Simulation summary

Nb2MoO8 (Cmm2); DD-r2SCANH with spin-orbit coupling; DD-r²SCANH direct–fundamental gap difference E_g,dir − E_g 0.10 eV
orthorhombic zinc silicon nitride (Pna2₁, No. 33); DD-r2SCANH with spin-orbit coupling; DD-r²SCANH direct–fundamental gap difference E_g,dir − E_g 0.31 eV